Calculated properties

YScTa2O8 in P2 by HSE06 (remark: doubtful: it includes the strain energy of another functional's geometry) -> energy of mixing from YTaO4 and ScTaO4 in the P2/c structure 17.11 meV/atom